Computed values

According to r2SCAN meta-GGA, the (10-11) facet of Sn<sub>3</sub>AuOs<sub>8</sub>Ta<sub>9</sub>Sb<sub>6</sub> [P31m] (remark: may be polar) has a surface formation energy of 2.22 J/m2.
At the r2SCAN meta-GGA level, the (101) facet of Ag<sub>2</sub>CaSi<sub>2</sub> [I4/mmm] shows an E<sub>vac</sub> − E<sub>F</sub> of 2.81 eV.
According to r2SCAN meta-GGA, frohbergite (FeTe<sub>2</sub>) (temperature: 300, carriers: electrons, doping: 19) has a μ<sub>e</sub> (AMSET, 300 K, second-best axis) of 56 cm²/(V s), a polar optical phonon (POP) fraction of intrinsic electron scattering at 300 K of 93 %, a polar optical phonon scattering rate of electrons in the pure crystal at 300 K of 19.1 per ps, a μ<sub>n</sub> from AMSET at 300 K and 10¹⁹ electrons/cm³ of 36 cm²/(V s), an electrical conductivity at an electron concentration of 10¹⁹ cm⁻³ and 300 K (AMSET) of 57 S/cm and a (S²σ)_max along the best-performing axis (n-type, T = 300 K, AMSET) of 35.2 μW/(cm K²).
According to r2SCAN meta-GGA, Nb<sub>6</sub>MgO<sub>16</sub> [P1] (spin polarisation off) has an average volume per atom of 12.0 Å3/atom.